Computed values

CH$_{2}$CHCHCH$_{2}$ on Ir(100) | rev-vdW-DF2 | d(C_ads–Ir_surf), shortest: 2.13 Å | largest C-C bond length inside the adsorbate: 1.47 Å